DFT results

1. SiO (silicon monoxide) (#53): HSE calculated Eg^dir 2.61 eV
2. TiYLaO5 (#14): r²SCAN calculated Eg^dir 3.98 eV